DFT results

[r2SCAN+U] NiVCl6 (#149): E_f = -1.14 eV/atom